Computed values

α-cristobalite SiO2(101) surface with 2.4 OSi(CH3)3 and 2.4 OH groups per nm², C atom (in a molecule with no bond to the surface; bonded to H and 2 N; C-N 1.32 to 1.34 Å) of intact adsorbed 1,2,4-triazole, θ = 0.61 nm⁻² by PBEsol ΔSCF on r2SCAN+rVV10 geometries (remark: not checked against measurements; one of several forms of this termination) → core-level C 1s binding-energy shift (relative to C bonded to H and 2 N in gaseous triazole, 1.32 and 1.34 Å from its heavy neighbours) -1.10 eV
clean GaAs(110) surface, C atom (bonded to 2 H, C and Ga; C-C 1.53 Å, C-Ga 2.06 Å) of intact adsorbed GaEt3, θ = 0.74 nm⁻² by r2SCAN ΔSCF on r2SCAN+rVV10 geometries (remark: not checked against measurements; at best metastable, as a reacted form is lower) → C 1s binding energy shift referenced to C bonded to 2 H, C and Ga in gaseous triethylgallium -1.11 eV, initial-state part of the C 1s binding-energy shift relative to C bonded to 2 H, C and Ga in gaseous triethylgallium 0.94 eV, final-state (screening) part of the C 1s shift (relative to C bonded to 2 H, C and Ga in gaseous GaEt3) -2.05 eV